r2SCAN+rVV10 predicts that a self-trapped hole in Ba6S2SeTe3 [C2/m] has a self-trapping energy of 0.01 eV, an energy level above the valence band maximum of 0.52 eV and an energy cost of the lattice distortion of 0.51 eV.
HSE gives the O self-interstitial (O(i)) in As2O7Zn2 [C2/c] (remark: further charges may be stable) a double donor level (+/2+) above Ev of 1.13 eV, a double donor level (+/2+) below Ec of 3.07 eV, a donor level (0/+) above Ev of 2.00 eV, a donor level (0/+) below Ec of 2.19 eV, a transition level (2−/0) above Ev of 2.07 eV and a transition level (2−/0) below Ec of 2.13 eV.
HSE gives interstitial H in Bi3InMo2O12 [C2/c] a donor level (0/+) above Ev of 3.28 eV, a donor level (0/+) below Ec of 0.68 eV, an acceptor level (−/0) above Ev of 3.70 eV and an acceptor level (−/0) below Ec of 0.26 eV.
r2SCAN+rVV10 predicts that the (001) facet of I10IrY6 [P-1] (top layer I, then I and I, from the bulk band edges) has an E_vac − E_VBM of 4.11 eV.
RPA+ on HSE06's orbitals gives B(i) diffusion in zinc-blende SZn (charge state -1) (remark: this method missed its lab check) an energy barrier for migration in three dimensions of 0.70 eV.
HSE gives the (10-1) facet of InS6Sb3 [P2_1/m] (top layer S (out of SbS), then In and S, from the bulk band edges) an EA of 4.57 eV.
PBE0 gives La on Hf's site next to Y on Zr's site in HfZrO4 [Pc] (an ordered alloy) a transition level (2−/0) above Ev of 1.45 eV.
HSE gives a vacant Mg site (Va(Mg)) in Ca3MgO4 [Cmmm] (remark: further charges may be stable) a double donor level (+/2+) above Ev of 0.33 eV, a double donor level (+/2+) below Ec of 5.28 eV, a transition level (−/+) above Ev of 0.59 eV, a transition level (−/+) below Ec of 5.02 eV, a double acceptor level (2−/−) above Ev of 0.78 eV and a double acceptor level (2−/−) below Ec of 4.83 eV.